Calculated properties

HSE06 run on orthorhombic cesium zirconate (Cs2ZrO3) (Cmcm, No. 63), tantalum-on-zirconium substitution, site fraction 1/6 finished: theoretical largest gap near E_F = 5.210 eV, theoretical highest occupied to lowest unoccupied eigenvalue gap = 0.000 eV
B1WC run on triclinic Ga2In4P3Sb3 (P1, No. 1) finished: theoretical largest gap near E_F = 0.732 eV, theoretical highest occupied to lowest unoccupied eigenvalue gap = 0.732 eV
r²SCAN+rVV10 run on orthorhombic yttrium scandate (YScO3) (Pnma, No. 62) finished: theoretical largest gap near E_F = 5.095 eV, theoretical highest occupied to lowest unoccupied eigenvalue gap = 5.095 eV [experiment: YScO3 (amorphous): band gap = 6.0 eV (film)]
DSH run on tetragonal cadmium zinc iodide (CdZnI4) (P-4m2, No. 115) finished: theoretical largest gap near E_F = 4.245 eV, theoretical highest occupied to lowest unoccupied eigenvalue gap = 4.245 eV
LDA run on triclinic ClCuIn2Se3 (P1, No. 1), neutral vacant indium site (site 2 of 2), 35 atoms per supercell finished: theoretical largest gap near E_F = 0.363 eV, theoretical highest occupied to lowest unoccupied eigenvalue gap = 0.212 eV
HSE06 run on tetragonal lead diselenide (PbSe2) (I4/mcm, No. 140), zirconium-on-lead substitution, site fraction 1/8 finished: theoretical largest gap near E_F = 0.536 eV, theoretical highest occupied to lowest unoccupied eigenvalue gap = 0.000 eV
HSE06 run on zinc-blende MgSe (F-43m) finished: theoretical largest gap near E_F = 3.662 eV, theoretical highest occupied to lowest unoccupied eigenvalue gap = 3.662 eV [experiment: band gap = 4.05 eV (zinc blende, 300 K)]
GGA-PBEsol run on BeCd3Zn2Te6 (P1), Li substituting for Zn (site 1 of 2), 1 in 4 finished: theoretical largest gap near E_F = 1.152 eV, theoretical highest occupied to lowest unoccupied eigenvalue gap = 0.000 eV
HSE06 run on double perovskite CoO6Sr2Te, chromium-on-cobalt substitution, site fraction 1/4 (remark: doubtful: the moment doesn't fit the electron count, so bands are partly filled on this k-mesh) finished: theoretical largest gap near E_F = 2.359 eV, theoretical highest occupied to lowest unoccupied eigenvalue gap = 0.000 eV, total spin moment m_s of the cell = 12.75 Bohr magnetons, largest single-site spin moment (m_max) = 2.969 Bohr magnetons
M06-SX run on gahnite (zinc aluminate), beryllium-on-zinc substitution, site fraction 1/8 finished: theoretical largest gap near E_F = 6.715 eV, theoretical highest occupied to lowest unoccupied eigenvalue gap = 6.715 eV
HSE06 run on monoclinic CdGa2Se2Te2 (C2, No. 5) finished: theoretical largest gap near E_F = 1.902 eV, theoretical highest occupied to lowest unoccupied eigenvalue gap = 1.902 eV
DD-RSH-CAM run on monoclinic zinc selenide (ZnSe) (Cm, No. 8), copper-on-zinc substitution (site 3 of 6), site fraction 1/18 finished: theoretical largest gap near E_F = 2.293 eV, theoretical highest occupied to lowest unoccupied eigenvalue gap = 0.000 eV [experiment: undoped ZnSe (phase not stated): band gap = 2.82 eV (direct (Γ), extrapolated to 0 K)]
HSE06 run on tetragonal C4HgMnN4Se4 (I-4, No. 82), gallium-on-carbon substitution, site fraction 1/8 (remark: doubtful) finished: theoretical largest gap near E_F = 1.589 eV
PBE0 run on orthorhombic potassium difluorophosphate (KPO2F2) (Pnma, No. 62), silicon-on-phosphorus substitution, site fraction 1/4 finished: theoretical largest gap near E_F = 4.102 eV, theoretical highest occupied to lowest unoccupied eigenvalue gap = 3.483 eV, total spin moment m_s of the cell = 1 Bohr magnetons, largest single-site spin moment (m_max) = 0.420 Bohr magnetons
GGA-PBEsol run on cubic calcium silver rhodium hydride (CaAgRhH6) (F-43m, No. 216), neutral vacant silver site, 72 atoms per supercell finished: theoretical largest gap near E_F = 2.133 eV, theoretical highest occupied to lowest unoccupied eigenvalue gap = 0.000 eV
r²SCAN+rVV10 run on monoclinic rubidium potassium silver phosphide (Rb3KAg2P2) (Pm, No. 6), neutral potassium-on-rubidium antisite (site 1 of 3), 32 atoms per supercell finished: theoretical largest gap near E_F = 1.422 eV, theoretical highest occupied to lowest unoccupied eigenvalue gap = 1.422 eV